DFT results

GGA-PBEsol run on substitutional Zn on the Mo site at the (112)[1-10] symmetric tilt grain boundary of C11b MoSi2, 1.22 solute atoms per nm² (remark: not checked against measurements) finished: most-stable-site segregation energy, bulk MoSi2 same-site reference, negative when bound = -0.98 eV